{"formula": "MoSi₂ (molybdenum silicide)", "sg": "#139", "case": "(0 0 1) face, C11b, 15.6 Å slab model, (1×1) relaxed, interlayer d = 1.33 Å at the cleavage plane, Si terminating layer on each face", "xc": "r²SCAN", "work function φ [eV]": 4.60, "observed": "MoSi2 (I4/mmm): work function = 4.73 eV"}
{"formula": "intermetallic RuAl(2 1 0)", "sg": "#221", "case": "unreconstructed vicinal with (110) terraces, next-to-lowest-energy edge termination in PBEsol with chemical potentials halfway between their limits, least coordinated site 8-coordinate Ru, 0.5 Al missing per repeat compared with bulk and terraces", "xc": "r2SCAN+rVV10 on rescaled PBEsol geometries", "remark": "not checked against measurements; run without spin, though a magnetic state lies lower", "work function φ [eV]": 4.52}
{"formula": "ZrSi₂ (zirconium silicide)", "sg": "#63", "case": "(1 3 1) face, outer planes as cut: Zr/Si/Si/Zr at depths of 0.0/0.1/1.9/2.0 Å, axes: 3.7 × 14.8 × 3.7 Å", "xc": "optB88-vdW//rev-vdW-DF2", "remark": "not checked against measurements", "work function φ [eV]": 3.61, "observed": "ZrSi2 (Cmcm): work function = 3.95 eV"}
{"formula": "Rh", "sg": "#225", "case": "(7 -1 1)-oriented surface, stepped surface with (100) terraces, unreconstructed", "xc": "LDA on rescaled PBEsol geometries", "remark": "not checked against measurements", "work function φ [eV]": 5.33}
{"formula": "HfSi (hafnium silicide)", "sg": "#62", "case": "(1 0 0) face, outer planes as cut: Si/Si/Hf/Hf at depths of 0.0/0.6/1.5/2.5 Å, axes: 6.9 × 3.8 × 5.2 Å", "xc": "rev-vdW-DF2", "remark": "not checked against measurements", "work function φ [eV]": 5.07}
{"formula": "intermetallic CuAl(2 0 1)", "sg": "#12", "case": "outer planes as cut: AlCu/Al/Cu2/Cu at depths of 0.0/0.1/0.7/0.8 Å, axes: 12.1 × 4.1 × 6.9 Å", "xc": "rev-vdW-DF2", "remark": "not checked against measurements", "work function φ [eV]": 4.48}
{"formula": "ScSi (scandium silicide)", "sg": "#63", "case": "(0 2 1) face, outer planes as cut: Sc/Sc/Si/Si at depths of 0.0/0.2/1.3/1.8 Å, axes: 4.0 × 9.9 × 3.7 Å", "xc": "RPBE//rev-vdW-DF2", "remark": "not checked against measurements", "work function φ [eV]": 3.07}
{"formula": "Cu(111) under 1.5% of biaxial compression", "xc": "GGA-PBEsol", "work function φ [eV]": 4.97}
{"formula": "PtSi", "sg": "Pnma", "case": "(001) surface, outer planes as cut: Pt/Pt/Si/Si at depths of 0.0/0.7/1.3/2.3 Å, axes: 5.7 × 3.6 × 6.0 Å", "xc": "r2SCAN+rVV10//rev-vdW-DF2", "remark": "not checked against measurements", "work function φ [eV]": 5.07, "observed": "PtSi (Pnma): work function = 4.97 eV"}
{"formula": "Zn-doped Ru(0001) with 0.25 ML Zn substituted in the surface layer", "xc": "GGA-PBEsol", "remark": "the added element's arrangement is assumed", "work function φ [eV]": 5.00}
{"formula": "VSi₂ (vanadium silicide)", "sg": "#180", "case": "(20-21) face, outer planes as cut: VSi2/VSi2/Si/VSi at depths of 0.0/0.6/1.2/1.3 Å", "xc": "rev-vdW-DF2", "remark": "not checked against measurements", "work function φ [eV]": 4.54, "observed": "VSi2 (P6222): work function = 3.2 eV (298 K)"}
{"formula": "bare WC(0001), ending in W", "xc": "RPBE", "work function φ [eV]": 4.81}